Calculated properties

monoclinic ordered Ga1.5Al0.5O3 [Cm] by DFT-PBEsol => heat of formation -2.21 eV per atom
η-AuSn4 [Ccce], -1.2% biaxial strain in the (100) plane by DFT-PBE => maximum distance from Sn to its first-shell neighbors 3.083 Å, strain perpendicular to the (100) plane 1.312 %
tetragonal BaCuRuAs2 [I-4m2], +3% uniaxial strain along [001], other dimensions held by DFT-PBE => average nearest-neighbour interatomic distance 2.668 Å, distance from barium to the closest atom in its first coordination shell 3.496 Å, maximum distance from Ba to its first-shell neighbors 4.602 Å
rhombohedral BiAlO3 [R3c], +1.8% shear strain between [0001] and [1-100] by HSE06@PBE => calculated band gap 4.04 eV
ZrSi3C4 [R3m] by GFN1-xTB (tight binding) => density of electronic states g(E) within roughly 0.2 eV on either side of the Fermi level 0.447 states/eV per atom
monoclinic SnWO5 [Pc] by PET-MAD-S 1.6 (machine-learned potential) => B0 93 GPa
cubic AuSn3 [Fm-3m] by DFT (r2SCAN) (remark: doubtful) => Fermi velocity averaged over the Fermi surface 10.26 10⁵ m/s
tetragonal Sr2HfRuO6 [I4/m] by DFT-PBEsol => atomic volume 12.7 Å^3/atom
LuNiFeO4 [R3m], +2.4% biaxial strain in the (0001) plane by DFT-PBE (remark: doubtful) => density of electronic states g(E) within roughly 0.2 eV on either side of the Fermi level 0.711 states/eV per atom, DOS spin polarization near EF -71.09 %, E(ε) − E(0) 7.937 meV per atom
Zr4TiN5 [C2/m] by PET-OMat-S (machine-learned potential) => shear modulus (VRH average) 130.4 GPa, Young's modulus (Voigt–Reuss–Hill average) 329.7 GPa
SiBr3 [C2/m], +2.25% shear strain between [100] and [010] by CHGNet 0.3.0+D3(BJ) (machine-learned potential) (remark: without LO-TO splitting) => top zone-centre optical mode 426 cm^-1
trigonal WSSe [P-3m1], P-3m1 order with 14% unlike pairs by PET-OMat-S+D3(BJ) (machine-learned potential) => atomic volume 18.8 Å^3/atom
SnO2, sheet by SCAN => heat of formation -1.63 eV per atom
tetragonal LaIrSi3 [I4mm] by MACE-MPA-0 (machine-learned potential) => heat of formation -0.87 eV per atom
hexagonal ordered Sn1.5Si1.5N4 [P-6] by DFT-PBEsol (remark: without LO-TO splitting) => top zone-centre optical mode 948 cm^-1
Ru4SnSi3 [R3] by B3PW91 (remark: doubtful: the step to a band edge, which was taken from another method's bands, may not hold here) => calculated lowest direct band-gap energy E_dir 1.055 eV